When CaFeNbO6Sr (space group F-43m) is calculated with r2SCAN+U, the average Bader volume of Sr is 15.9 Å³, the average Bader volume of Ca is 12.9 Å³, the average Bader volume of Fe is 7.1 Å³, the average Bader volume of Nb is 8.5 Å³ and the average Bader volume of O is 13.2 Å³. When AuMg5Pd4 (space group P4/mmm) is calculated with DFT-r2SCAN, the average Bader volume of Mg is 5.6 Å³, the average Bader volume of Pd is 26.1 Å³ and the average Bader volume of Au is 28.3 Å³.